Calculated properties

Q: What does DFT (r2SCAN) give for TaNi₅ (P2/m, No. 10)?
A: The volume is 11.5 Å³ per atom.

Task: estimate the MACE-MPA-0 (machine-learned potential) result for Sc6Ru3Ir2 (Immm).
Answer: volume 17.9 Å³ per atom